First-principles data

r2SCAN molecular dynamics run on α-cristobalite SiO2(101) with 4.9 F per nm², after adding 0.6 HF per nm², recoil ejection of H from the surface, H recoil perpendicular to and away from the surface, outermost site, 1 H–O surface bond, cell area 1.63 nm², 0 K (remark: not checked against measurements) finished: estimated final outward KE of ejected H following a recoil of 6.58 eV = 0.22 eV, estimated final outward KE of ejected H following a recoil of 8.097 eV = 1.96 eV
r2SCAN molecular dynamics run on a-Si2N2O with surface densities of 1.7 NH2, 3.4 OH and 3.4 NH per nm², recoil ejection of H from the surface, H recoil perpendicular to and away from the surface, outermost site, 1 H–N surface bond, cell area 1.18 nm², 0 K (remark: not checked against measurements; a learned potential made the glass) finished: estimated final outward KE of ejected H following a recoil of 5.65 eV = 0.21 eV, estimated final outward KE of ejected H following a recoil of 7.37 eV = 2.04 eV